Simulation summary

According to HISS, a V_O–NH complex near the m-HfO2(001)/a-SiO2 interface (6.2 angstroms inside the SiO2 (amorphous) from interface 1) (remark: one site in one model; not checked against measurements) has a BE relative to a free NH radical (positive = bound), charge state +1 initial and final of 5.43 eV, a BE relative to a free NH radical (positive = bound), charge state 0 initial and final of 5.88 eV and a binding energy (positive if bound) relative to a free NH radical (Fermi level at the CBM of monoclinic HfO2) of 5.88 eV.
According to PBEsol on HSE06 geometries, interstitial Rh in wurtzite GaN in P63mc (charge 0, spin 1/2, about C1 symmetry, nucleus: Rh with 3 N at 1.92 to 2.29 Å and 5 Ga at 2.21 to 2.62 Å, part of the defect and with the most spin) has a spin-up minus spin-down electron count in the atom's Voronoi cell of 0.506 electrons.
According to harmonic transition-state theory on rev-vdW-DF2, SiH2F* dissociation to SiHF* and H* on NiSi(010) with mixed Ni/Si termination (indexed with b < a < c) (remark: this method missed its lab check on barriers; a bond is so stretched that an adsorbate may be little more than its pieces; the saddle has no imaginary mode on a rigid slab; the barrier may be too low, as DFT didn't follow the whole path) has a log10 of the forward rate constant in s⁻¹ at 200 °C of 10.7, a log10 of the forward rate constant in s⁻¹ at 300 °C of 11.1 and a log10 of the forward rate constant in s⁻¹ at 400 °C of 11.3.
At the LAK ΔSCF on r2SCAN geometries level, a hydroxyl's O at interstitial H (charge +1) in amorphous InGaZnO4 (remark: a learned potential made the glass; without the cell's charged background, about 0.2 eV higher per unit of positive charge; some sites aren't minima in HSE06; some sites include a lasting rearrangement of the glass) shows an average O 1s binding energy shift of 66 sites with respect to the O average in the defect-free film of 1.53 eV, an Eb(O 1s, lowest of 66 sites) − Eb(O 1s, defect-free film mean) of 0.58 eV, a ΔBE(O 1s) relative to the O mean in the defect-free film (max of 66 sites) of 2.47 eV and a ΔEB(O 1s) relative to the O average in the defect-free film (mean of the 4 sites coordinated to 2 In) of 0.81 eV.
According to DFT-r2SCAN, MgZnO2 (Pmc21) with Zr on 3.12% of the Mg sites (6.6×10²⁰ cm⁻³) (ordered alloy, periodic array of neutral dopants, at the undoped r2SCAN lattice, no spin-orbit coupling) (remark: the same calculation in HSE06 missed its lab check) has a ΔEBM (pristine host, rigid-band model, equal electron density) of 1.109 eV, an optical effective mass m*_opt from rigidly filling the undoped host's conduction band with as many electrons of 0.506 m0 and an unscreened intraband plasma energy ħω_p of the dopant-free host with the Fermi level rigidly shifted to the same electron density of 1.90 eV.
At the optB86b-vdW on r2SCAN geometries level, vacancy-mediated Ga diffusion in RhAl in No. 221 (substitutional on the Rh site, paired with a Rh vacancy, chemical potentials limited by the elemental phases or spontaneous vacancy formation, competing compounds neglected) (remark: the same calculation in r2SCAN missed its lab check; an upper bound; diffusion in real samples may be far faster) shows an Ea for diffusion, equilibrium cv, Rh-rich of 4.79 eV and an Ea for diffusion, equilibrium cv, Al-rich of 3.05 eV.
According to r2SCAN+rVV10//rev-vdW-DF2, the reaction RhCp(CO)2* → RhCp(CO)* + CO* on Rh(211) precovered with 7.9 O per nm² (1.78 nm² surface supercell) (remark: the same calculation in rev-vdW-DF2 missed its lab check on clean surfaces' barriers; the layer rearranges into a higher form than its reference, and a lower one may exist; an adsorbate's ring lies on the surface, and has nearly left its metal; the barrier may be too high, as the path starts above the reactants' lowest state; the slab's lower magnetic state isn't used) has an activation energy from the adsorbed reactant of 0.64 eV.
At the r2SCAN+rVV10 level, monoclinic (P21/c) ZrO2 with La on 6.25% of the cation sites and Cl on 3.12% of the anion sites (stress-free, one quasi-random Zr30La2O62Cl2 cell) (remark: not checked against measurements) shows a shortest lattice parameter of the pseudocubic cell of 5.172 Å, an intermediate axis length of the pseudocubic unit cell of 5.286 Å and a longest pseudocubic lattice parameter of 5.320 Å.
At the DFT-PBEsol level, the band of the bend of OH bonded to Si (mixed with the Si-O stretch of OH bonded to Si; motion of the slab's own bonds; the lower in wavenumber of 2 such; one mode per cell) at the reacting site after the step O-SiMe3* + Sn(NMe2)4 → O-Sn(NMe2)3* + SiMe3(NMe2) (earlier: SiMe3(NMe2) binds at O-H and loses NMe2 as HNMe2) on α-cristobalite SiO2(101) with a single-silanol density of 4.9 nm⁻² (1.6 nm² supercell) (remark: not checked against measurements; the product may have lower forms) shows an out-of-plane IR intensity per cell of 13 km/mol.
At the PBEsol on r2SCAN+rVV10 geometries level, (0001)-oriented wurtzite AlN between shorted (111)-oriented platinum electrodes (8 cation planes thick, fcc Pt strained to fit the film, abrupt single-domain model, with 1/3 N added for each outermost cation at its top interface, polarized away from the top interface) (remark: not checked against measurements; an electrode reconstructed) shows an out-of-plane electric field Ez inside the film (negative if antiparallel to P) of 4.9 MV/cm.
According to r2SCAN+rVV10 on rev-vdW-DF2 geometries, an ordered monolayer of the amine C12H27N (R-NH2 → RNH2*, R = dodecyl) on clean tantalum (110) surface (remark: not checked against measurements; a small difference, which magnifies errors) has a ΔE_rxn per additional molecule for a coverage change from 3.72 to 4.35 nm⁻² (exothermic if negative) of -1.3 eV and a ΔE_rxn per additional molecule for a coverage change from 4.35 to 5.21 nm⁻² (exothermic if negative) of -1.7 eV.
At the LDA on r2SCAN+rVV10 geometries level, La_Al substitutional defect at the 180° DW on (10-10) in wz-AlN (IDB* boundary (zigzag), defect carrying charge 0, sheet density of one defect per 185 Å²) (remark: not checked against measurements; a deeper place may be missing) shows a trapping energy of the defect at the domain wall, positive if attractive of 0.061 eV.
At the r2SCAN+rVV10 level, wurtzite Al0.75Sc0.25N doped with Zr (6.25% of cation sites), charge-compensated by cation vacancies (2.08% of cation sites) ((0001) epitaxial film, biaxial strain of -1%, alloy modelled by one Al32Sc12Zr3N48 SQS, spatially uniform P reversal passing through hexagonal BN-like layers) (remark: this method missed its lab check; real films switch at far lower fields) shows an Ec (intrinsic, max. path slope, forward) of 24.3 MV/cm and an intrinsic Ec from the steepest slope of the path (backward) of 23.9 MV/cm.
At the harmonic transition-state theory on RPBE//rev-vdW-DF2 level, the reaction Ru(CH2CHCHCH2)(PhEt)* → Ru(CH2CHCCH2)(PhEt)* + H* on Ru(10-15) precovered with 5.9 O per nm² (1.69 nm² cell, PhEt: ethylbenzene) (remark: the layer rearranges into a higher form than its reference, and a lower one may exist; the search may have missed a lower arrangement of the layer; may be too fast, as any rise to the separated fragments isn't counted) shows a log10 of the forward rate constant in s⁻¹ at 200 °C of 2.2, a log10 of the forward rate constant in s⁻¹ at 300 °C of 4.1, a log10 of the forward rate constant in s⁻¹ at 400 °C of 5.4 and a log10(reaction probability per collision from the gas) at 300 °C, site blocking by the layer ignored of -13.5.
According to DFT-r2SCAN, Au at a substitutional site next to Li in an interstitial position (Au_Si–Li_i) in diamond cubic Si in No. 227 (defect charge -1, Cs symmetry, near-C3v geometry) has a Li–Au bond length at the defect (64-site supercell, single k-point) of 2.433 Å and a total magnetic moment (spin contribution) of 1 μB.
According to HSE06 on r2SCAN geometries, an O atom (bonded to 1 In and 2 Ga; to 1 In and 3 Ga without the defect; 3.68 Å from the defect) at an O vacancy holding two H (charge +2; as one H on metal and a hydroxyl; the missing O was bonded to 2 In and 2 Ga; nearest metals Ga at 1.9 Å, Ga at 2.4 Å, In at 2.5 Å, In at 3.0 Å and In at 3.4 Å) in amorphous In-Ga-Zn-O (In:Ga:Zn = 2:3:1) (remark: such values missed their lab check; a learned potential made the glass) has a ¹⁷O quadrupolar coupling constant C_Q of 5.18 MHz.